Calculated properties

* bond scission of adsorbed CHC(C)OH that gives CHC(C)O* and H* on iridium (100): harmonic transition-state theory on RPBE//rev-vdW-DF2 log₁₀ of the forward rate constant kf (s⁻¹) at 200 °C 0.0, log₁₀ of the forward rate constant kf (s⁻¹) at 300 °C 2.3, log₁₀ of the forward rate constant kf (s⁻¹) at 400 °C 3.9, log10(k_rev/s⁻¹) at 300 °C, per site at unit coverages -0.3
* cyclo[C(CHCH3)CH(O)CHCHCH]* + O* → cyclo[C(CHCH2)CH(O)CHCHCH]* + OH* on Rh(100): harmonic transition-state theory on r²SCAN+rVV10//rev-vdW-DF2 (remark: the same calculation in rev-vdW-DF2 missed its lab check on barriers) log10(kf/s⁻¹) at 200 °C, per site at unit coverages 1.8, log10(kf/s⁻¹) at 300 °C, per site at unit coverages 3.6, log10(kf/s⁻¹) at 400 °C, per site at unit coverages 4.9, log10(k_rev/s⁻¹) at 300 °C, per site at unit coverages 0.7
* reaction Hf(cyclo[C(CH2)CHCHCHCH])(MeCp)* → Hf(MeCp)* + cyclo[C(CH2)CHCHCHCH]* on Hf/N-terminated HfN(100): harmonic transition-state theory on r²SCAN+rVV10//rev-vdW-DF2 (remark: the same calculation in rev-vdW-DF2 missed its lab check on barriers; an adsorbate's ring lies on the surface, and has nearly left its metal; the barrier may be far too high, as the path may not begin at the reactant's lowest pose; DFT didn't follow the whole path) log₁₀ of the forward rate constant kf (s⁻¹) at 200 °C -4.0, log₁₀ of the forward rate constant kf (s⁻¹) at 300 °C -1.0, log₁₀ of the forward rate constant kf (s⁻¹) at 400 °C 1.1
* loss of one O atom from adsorbed MoO2Cl2 to the Mo(321) surface, leaving MoOCl2* and O*, at a CO precoverage of 7.2 per nm², supercell area of 1.11 nm²: harmonic transition-state theory on RPBE//rev-vdW-DF2 (remark: the layer rearranges into a higher form than its reference, and a lower one may exist; it may split as it lands; may be too fast, as any rise to the separated fragments isn't counted) log₁₀ of the forward rate constant kf (s⁻¹) at 200 °C 8.8, log₁₀ of the forward rate constant kf (s⁻¹) at 300 °C 9.6, log₁₀ of the forward rate constant kf (s⁻¹) at 400 °C 10.1